Calculations on a C atom (in C5H10O2; bonded to 2 O and C, and to C of the surface) of reacted tBuCOOH (turned into C6H13O2 (with CH3 from the slab, on Si)) on a-SiO2 carrying 2.1 trimethylsilyloxy groups and 2.1 OH per square nanometre (surface concentration Γ = 0.69 nm⁻²) with PBEsol ΔSCF on r2SCAN+rVV10 geometries (remark: not checked against measurements; one small patch, and a learned potential made the glass; the surface is metastable, as it has a lower form; other products may be lower) yield a core-level C 1s binding-energy shift (relative to C bonded to 2 O and C in gaseous tBuCOOH) of -2.19 eV.
Calculations on Al(CH3)2 adsorbed on Al/Sc-terminated Al3Sc(111) precovered with 4.3 N(CH3)2 per nm² (1.16 nm² cell) with rev-vdW-DF2 (remark: this method missed its lab check on clean surfaces) yield a formation energy relative to Al(s), CH4(g) and H2(g) of 0.39 eV and a ΔE_ads relative to the clean surface (positive = weaker adsorption) of 0.10 eV.
With harmonic transition-state theory on RPBE//rev-vdW-DF2, we obtain for the elementary step Mo(OH)Cl4* + * → MoCl4* + OH* on Si-terminated Mo5Si3(110) a log₁₀ of the forward rate constant kf (s⁻¹) at 200 °C of 11.5, a log₁₀ of the forward rate constant kf (s⁻¹) at 300 °C of 11.9 and a log₁₀ of the forward rate constant kf (s⁻¹) at 400 °C of 12.1.
Calculations on a Nb adatom on Rh(111) with RPBE (remark: the same calculation in r2SCAN+rVV10 missed its lab check on metal adatoms) yield an adatom adsorption energy, E_ads = E(slab+atom) − E(slab) − E(atom) of -6.373 eV.
Calculations on the reaction Si2H6* + Cl* -> SiH3SiH2* + HCl* on silicon-terminated CoSi2(111) precovered with 9.0 Cl/nm² (periodic surface cell of 1.12 square nanometres) with rev-vdW-DF2 (remark: this method missed its lab check on clean surfaces' barriers; the barrier may be too high, as the path starts above the reactants' lowest state; the surface itself rearranges; the layer rearranges into a higher form than its reference, and a lower one may exist; may include a further rebuilding of the surface; it binds differently on the clean surface) yield a ΔΔE_TS (covered − clean, each vs. gas phase) of 2.42 eV.
Calculations on Ir(CH2CHCH2)3(ads) on CH3C-precovered Ir(111) with a CH3C areal density of 5.0 × 10^14 cm⁻² (periodic surface cell of 1.61 square nanometres) with rev-vdW-DF2 (remark: this method missed its lab check on clean surfaces; it binds differently on the clean surface) yield a ΔE_ads relative to the clean surface (positive = weaker adsorption) of 0.73 eV.
With harmonic transition-state theory on optB88-vdW//rev-vdW-DF2, we obtain for CH3CH* → CH2CH* + H* on the Al-terminated D0₂₃ ZrAl3(110) surface (remark: the same calculation in rev-vdW-DF2 missed its lab check on barriers) a log₁₀ of the forward rate constant kf (s⁻¹) at 200 °C of 0.1, a log₁₀ of the forward rate constant kf (s⁻¹) at 300 °C of 2.3, a log₁₀ of the forward rate constant kf (s⁻¹) at 400 °C of 3.8 and a log10(k_rev/s⁻¹) at 300 °C, per site at unit coverages of 5.8.
Calculations on the band of the wag of NH2 bonded to Hf and Si (mixed with the skeletal bend at Si bonded to four N; the lower in wavenumber of 2 such; one mode per cell) at the reacting site after the step N-HfCl(NH2)2* + NH3 → N-Hf(NH2)3* + HCl (earlier: HfCl4 binds at N-H and loses Cl as HCl, then NH3 replaces the grafted group's Cl with NH2, releasing HCl (twice)) on β-Si3N4(0001) with NH2 and NH coverages of 6.0 and 6.0 nm⁻² (slab model with a cell area of 1.5 nm²) with rev-vdW-DF2 (remark: not checked against measurements; the product may have lower forms; less sure, as it couples to atoms that were held) yield an out-of-plane IR intensity per cell of 5.2 km/mol.
Calculations on Zn/Hf co-doped zinc-blende Al0.75Sc0.25N (2.08% Zn and 2.08% Hf, as fractions of cation sites) (fully relaxed, single Al34Sc12HfZnN48 SQS) with LDA (remark: the same calculation in HSE06 missed its lab check) yield a calculated bandgap energy (counting any defect levels) of 2.36 eV.
Calculations on a free-standing (100) film of 6 cation layers cut from non-polar orthorhombic (Pbcn) ZrO2 (indexed on a 5.0 × 5.6 × 5.2 Å cell, with 1 × (O replaced by NH) on each face per 29 Å² cell) with HSE06 on r2SCAN+rVV10 geometries (remark: not checked against measurements; the Pbcn crystal isn't quite a minimum; it may have no barrier to the lower form; only metastable) yield a surface energy σ (mean of both faces, relative to the crystal and free NH3 and H2O at 0 K) of 2.42 J/m² and an E − E_ref (ref.: bulk monoclinic P21/c with isolated NH3 and H2O at 0 K) of 844.4 meV per cation.
Calculations on an ordered alloy with lead at a site fraction x = 1/16 on the germanium sublattice of Ge [Fd-3m] (F-43m Ge15Pb cell, zero net charge, (111)[11-2] shear deformation with all other strains free to relax) with r2SCAN yield a relative change in shear-plane spacing at 1.4% shear strain of 0.0 %, a relative change in shear-plane spacing at 3.5% shear strain of 0.0 %, a relative change in shear-plane spacing at 7% shear strain of 0.1 %, a relative change in shear-plane spacing at 10.5% shear strain of 0.3 %, a relative change in shear-plane spacing at 14% shear strain of 0.4 % and a relative change in shear-plane spacing at 17.5% shear strain of 0.4 %.
With r2SCAN+rVV10, we obtain for SiH3 adsorbed on Si(111), with one H on each top Si atom (coverage 0.87 per nm², intact) (remark: at best metastable, as a reacted form is lower in r2SCAN+rVV10) a slab deformation energy of 0.03 eV, an adsorbate preparation energy of 0.00 eV, an interaction energy between the deformed adsorbate and the deformed surface of -0.24 eV, an adsorption energy contribution from nonlocal vdW correlation of -0.15 eV, a change in zero-point energy upon adsorption of 0.06 eV and a largest harmonic wavenumber of the adsorbed species of 2219 cm-1.
With r2SCAN, we obtain for an O atom (bonded to 1 Ga and 3 Zn; 3.48 Å from the defect) at an O vacancy holding two H (charge 0; as two H on metals; the missing O was bonded to 1 Ga and 3 Zn; nearest metals Zn at 2.0 Å, Ga at 2.2 Å, Zn at 2.3 Å, Zn at 2.3 Å and Ga at 3.3 Å) in a-Ga-Zn-O (cation ratio Ga:Zn = 1:2) (remark: not checked against measurements; a learned potential made the glass; with the core hole its sign may differ) an initial-state contribution to the O 1s binding energy shift from the average over O atoms in the defect-free film of -0.67 eV and an initial-state chemical shift of the O 1s XPS binding energy from the same atom's defect-free value of -0.01 eV.
Calculations on iridium incorporated on the titanium sublattice (Ir_Ti) in rutile TiO2 (total magnetization (μB): 2 for q = +1, 1 for q = 0) with HISS (remark: depends on the cell's size; such values missed their lab check) yield a Franck–Condon energy EFC in final charge state +1, from the ground-state geometry of initial charge state 0 of 0.81 eV, a Huang–Rhys factor S for relaxation in charge state +1 from the geometry of charge state 0 of 12, a ħΩ (charge +1, +1/0 configuration coordinate) of 60 meV, a Franck–Condon energy EFC in final charge state 0, from the ground-state geometry of initial charge state +1 of 0.79 eV, a Huang–Rhys factor S for relaxation in charge state 0 from the geometry of charge state +1 of 12 and a ħΩ (charge 0, +1/0 configuration coordinate) of 59 meV.
With PBEsol on HSE06 geometries, we obtain for the gallium–boron complex (Ga_Si–B_Si) in 4H-SiC [P63mc] (4H polytype, charge -1, spin 1/2, on the hexagonal site of Si and the hexagonal site of Si, about C1 symmetry, nucleus: Si with 4 C at 1.89 to 1.90 Å, 1.89 Å from the atom with the most spin) (remark: the isotropic part lacks core polarization) an A_iso(²⁹Si) of 13.0 MHz and a silicon-29 dipolar hyperfine coupling constant (A∥ − A_iso)/2 of -1.17 MHz.
With ωB97M-V//r2SCAN+rVV10, we obtain for the etch step CF3I(g) → CF3 (on 1 O) + I (on 2 Hf), with the surface's O-Hf and Hf-O formed, and O-Hf and Hf-O parted (CF3I breaking its C-I bond) on unmodified (001) face of monoclinic-phase HfO2 (in-plane supercell area: 1.06 nm2) (remark: not checked against measurements; the surface is metastable, as it has a lower form) a reactant adsorption energy before reaction (negative means binding) of -0.75 eV and an E(product) − E(separated reactants) of -3.31 eV.
With TASK, we obtain for substitutional titanium on the silicon site in the vicinity of the polar-face 4H-SiC/SiO2 interface (interface 2: SiO2 on C-face 4H-SiC(000-1), depth in SiC: 1.3 Å, nearest neighbors of site: 4 C) (remark: one site in one model; includes a wider rearrangement of the stack; its depth differs with its charge) a (0/-2) charge transition level above the VBM of 4H-SiC of 2.38 eV.
With RPBE//rev-vdW-DF2, we obtain for IrCl(CO)3 adsorbed on the mixed aluminum/iridium-terminated (110) face of IrAl already covered with 5.9 CH3 species per square nanometer (periodic surface cell of 1.02 square nanometres) (remark: the same calculation in rev-vdW-DF2 missed its lab check on clean surfaces; an adsorbed state may be short-lived; it may split as it lands) a ΔE_ads relative to the clean surface (positive = weaker adsorption) of 1.07 eV.
Calculations on Sc-substituted polar orthorhombic HfO2 with Sc on 12.5% of cation sites and 3.12% of the O sites vacant to compensate it ((001)-oriented film at 0% biaxial strain, single Hf28Sc4O62 special quasirandom structure) with r2SCAN+rVV10 yield a unit-cell volume per cation site of 33.08 Å³, a mean polar displacement of the anions from their fluorite sites of 0.243 Å and a mean in-plane stress (tensile positive) of 0.0 GPa.
Calculations on NH3-promoted aqueous Ge-Ge hydrolysis in germanium modeled as the GeH(GeH3)(OH)-GeH3 cluster (3 extra explicit H2O, [etchant] = 1 M, associative pathway) with LC-ωPBE-D3(BJ)/SMD//B3LYP-D4 (remark: this method missed its lab check; the change with temperature is unreliable; ωB97M-V's barriers for Ge and SiGe are far above those from measured etch rates) yield a log10(k_Eyring/s⁻¹) per bond at 80 °C with 1 mol/L etchant of -6.3.
With PBE0-D3(BJ)/SMD//B3LYP-D4, we obtain for the aqueous cleavage of the Si-N bond of SiF3-NHSi(CH3)3 (a cluster model of SiCN) by HF with H3O⁺ (3 further explicit waters, etchant at 1 mol/L, its parts already together, an alternative to the lowest path found, associative path) (remark: this method missed its lab check; rough, as a constrained structure stands in for a saddle; ωB97M-V's Si-N barriers are far below those from measured etch rates) a Gibbs free energy barrier at 25 °C (largest rise from the reactants or any preceding minimum) of 80.1 kJ mol⁻¹.
With DD-RSH-CAM, we obtain for an interstitial fluorine atom (F_i) in bixbyite In2O3 [Ia-3] (remark: a lower state may be missing; the guest may have taken a host atom's site; the host's gap may be too wide; this method missed its lab check) a (1-/1+) defect level above the top of the valence band of 2.31 eV and a (1-/1+) defect level below the bottom of the conduction band of 1.37 eV.
Calculations on the reaction CH2N* → HCN* + H* on Al/Ru-terminated RuAl(110) with RPBE//rev-vdW-DF2 yield a forward activation barrier from the adsorbed reactant of 0.82 eV.
Calculations on the decomposition SiIOCH(CH3)2* → CH3CH(CH3)O* + SiI* on Si/Ti-terminated C54-structured TiSi2(131) (axes a < b < c) with optB88-vdW//rev-vdW-DF2 (remark: not checked against measurements) yield a ΔrE for separately adsorbed species of -0.32 eV.